rhombohedral ScYN2 [R-3m]
functional: an optimally tuned hybrid (PBE-based)
tuned percentage of short-range HF exchange: 14.9 %
⟨r²⟩ − ⟨r⟩² of the Wannier function used for tuning: 1.97 Å²

monoclinic Mg2NaCs11Ge16 [P21]
functional: r2SCAN
V/N: 41.7 A^3/atom

hexagonal V3Ba5O12F [P63/m]
functional: HSE06
computed energy band gap: 5.68 eV

ZrTi2O6 [P1], (010) surface
functional: r2SCAN
surface energy γ: 1.10 J/m^2